r2SCAN predicts that a neutral vacancy on the oxygen sublattice in Ta₃GdO₉ [P2₁/m, No. 11] has a total magnetic moment difference (cell with one vacancy minus perfect cell) of 1.01 Bohr magnetons. r2SCAN+rVV10 predicts that a neutral vacancy on the silver sublattice in AgScPo₂ [P3̄m1, No. 164] has a total magnetic moment difference (cell with one vacancy minus perfect cell) of 0.00 Bohr magnetons. r2SCAN gives a neutral vacancy on the bismuth sublattice in InBiO₃ [Pna2₁, No. 33] a total magnetic moment difference (cell with one vacancy minus perfect cell) of 1 Bohr magnetons. r2SCAN gives a neutral vacancy on the manganese sublattice in Mn₂PrGe₂ [I4/mmm, No. 139] (remark: 4f moments left out) a total magnetic moment difference (cell with one vacancy minus perfect cell) of 4.09 Bohr magnetons. r2SCAN predicts that a neutral vacancy on the nitrogen sublattice in Ti₄ScN₆ [Cmcm, No. 63] has a total magnetic moment difference (cell with one vacancy minus perfect cell) of 0.00 Bohr magnetons. r2SCAN gives a neutral O vacancy in BaGe4O9 [P321] a total magnetic moment difference (cell with one vacancy minus perfect cell) of 0.00 Bohr magnetons. r2SCAN predicts that a neutral Al vacancy in GdAlO3 perovskite [Pnma] has a total magnetic moment difference (cell with one vacancy minus perfect cell) of 1 Bohr magnetons. r2SCAN gives a neutral vacancy on the carbon sublattice in Mo₂Sm₂C₃ [C2/m, No. 12] (remark: 4f moments left out) a total magnetic moment difference (cell with one vacancy minus perfect cell) of 0.00 Bohr magnetons. r2SCAN predicts that a neutral vacancy on the sulfur sublattice in GaNi₂S₃ [Cc, No. 9] has a total magnetic moment difference (cell with one vacancy minus perfect cell) of 0.63 Bohr magnetons. r2SCAN predicts that a neutral vacancy on the zinc sublattice in SnZnCuAgTe₄ [I4̄, No. 82] has a total magnetic moment difference (cell with one vacancy minus perfect cell) of 0.00 Bohr magnetons. r2SCAN+rVV10 gives a neutral vacancy on the cadmium sublattice in Cd₃Te₂Se [Cmc2₁, No. 36] a total magnetic moment difference (cell with one vacancy minus perfect cell) of 0.00 Bohr magnetons. r2SCAN+rVV10 predicts that a neutral vacancy on the germanium sublattice in In₂GeSe [I4̄2d, No. 122] has a total magnetic moment difference (cell with one vacancy minus perfect cell) of 0.00 Bohr magnetons. r2SCAN gives a neutral In vacancy in TmPd15In4 [P4/mmm] (remark: 4f moments left out) a total magnetic moment difference (cell with one vacancy minus perfect cell) of 0.00 Bohr magnetons. r2SCAN+U predicts that a neutral O vacancy in TiNb3O6 [R-3] has a total magnetic moment difference (cell with one vacancy minus perfect cell) of 0.00 Bohr magnetons. r2SCAN+rVV10 gives a neutral vacancy on the bismuth sublattice in BiLiTe₂ [R3̄m, No. 166] a total magnetic moment difference (cell with one vacancy minus perfect cell) of 0.00 Bohr magnetons. r2SCAN predicts that a neutral Ga vacancy in V4GaC3 [P63/mmc] has a total magnetic moment difference (cell with one vacancy minus perfect cell) of 0.00 Bohr magnetons. r2SCAN gives a neutral vacancy on the oxygen sublattice in AlBaBO₄ [Cm, No. 8] a total magnetic moment difference (cell with one vacancy minus perfect cell) of 0.00 Bohr magnetons. r2SCAN predicts that a neutral vacancy on the copper sublattice in TiCu₄Te₄ [P4̄3m, No. 215] has a total magnetic moment difference (cell with one vacancy minus perfect cell) of 0.00 Bohr magnetons. r2SCAN predicts that a neutral vacancy on the indium sublattice in In₃AsSe₆ [P1̄, No. 2] has a total magnetic moment difference (cell with one vacancy minus perfect cell) of 0.00 Bohr magnetons. r2SCAN+rVV10 predicts that a neutral Sb vacancy in LaSb3Te6 [P21/m] has a total magnetic moment difference (cell with one vacancy minus perfect cell) of 0.00 Bohr magnetons. HSE06 gives a neutral vacancy on the selenium sublattice in ZnMgSe₂ [I4̄2d, No. 122] a total magnetic moment difference (cell with one vacancy minus perfect cell) of 0.00 Bohr magnetons. r2SCAN gives a neutral vacancy on the gallium sublattice in GaTlSe₂ [I4/mcm, No. 140] a total magnetic moment difference (cell with one vacancy minus perfect cell) of 0.00 Bohr magnetons. r2SCAN gives a neutral vacancy on the iridium sublattice in C15 Ir₂La a total magnetic moment difference (cell with one vacancy minus perfect cell) of 0.00 Bohr magnetons. r2SCAN+rVV10 gives a neutral vacancy on the barium sublattice in SnBa₂ [Pnma, No. 62] a total magnetic moment difference (cell with one vacancy minus perfect cell) of 0.00 Bohr magnetons. r2SCAN gives a neutral vacancy on the manganese sublattice in Al₁₁Mn₄ [P1̄, No. 2] a total magnetic moment difference (cell with one vacancy minus perfect cell) of -4.08 Bohr magnetons. r2SCAN predicts that a neutral vacancy on the manganese sublattice in MnScGe [Pnma, No. 62] has a total magnetic moment difference (cell with one vacancy minus perfect cell) of 3.7 Bohr magnetons. r2SCAN+rVV10 predicts that a neutral Al vacancy in InAlSb2 [P-4m2] has a total magnetic moment difference (cell with one vacancy minus perfect cell) of 0.00 Bohr magnetons. r2SCAN predicts that a neutral vacancy on the zinc sublattice in Zn₂Cd₂TeSe₃ [C2, No. 5] has a total magnetic moment difference (cell with one vacancy minus perfect cell) of 1.05 Bohr magnetons. r2SCAN+rVV10 predicts that a neutral vacancy on the tellurium sublattice in SnHgK₂Te₄ [I4̄2m, No. 121] has a total magnetic moment difference (cell with one vacancy minus perfect cell) of 0.00 Bohr magnetons. r2SCAN predicts that a neutral O vacancy in quadruple perovskite TmCu3Mn4O12 [Im-3] (remark: 4f moments left out) has a total magnetic moment difference (cell with one vacancy minus perfect cell) of 2 Bohr magnetons. r2SCAN gives a neutral vacancy on the oxygen sublattice in IrFeO₄ [I4₁md, No. 109] a total magnetic moment difference (cell with one vacancy minus perfect cell) of 0.03 Bohr magnetons. r2SCAN gives a neutral Hf vacancy in Hf2GaGe [P21/m] a total magnetic moment difference (cell with one vacancy minus perfect cell) of 0.00 Bohr magnetons.